According to r2SCAN ΔSCF on r2SCAN+rVV10 geometries, a surface Al atom (bonded to 9 Al, and to Si of the adsorbate; 0.2 Å above the adsorbate-free surface's top heavy atom) beside reacted SiH2Cl2 (split into ClH2Si (on Al) and Cl (on Al)) on clean (111) surface of aluminum (adsorbed at a surface density of 0.91 × 10¹⁴ per cm²) (remark: its lab check passed, but had no case like this; other products may be lower) has an E_B(Al 2p3/2) (E_F = 0, calibrated to one experimental line) of 72.48 eV, an Al 2p3/2 BE shift from the substrate signal of -0.17 eV, an initial-state contribution to the Al 2p3/2 core-level shift relative to the substrate peak of -0.19 eV and a screening component of the substrate-referenced aluminum 2p3/2 binding-energy shift of 0.02 eV.
According to r2SCAN, Se substituting for O (SeO) in GaInO₄Zn (R3m) (neutral defect at the Ga1Zn3-coordinated O site, ordered configuration) has a radial distance R of the 3 nearest Zn atoms from Se of 2.33 Å, a radial force constant k_r between Se and each of its 3 nearest Zn neighbours of 7.0 eV/Å², a distance between Se and its nearest Ga neighbour of 2.37 Å and a k_stretch(Se–Ga) for the nearest Ga of 7.4 eV/Å².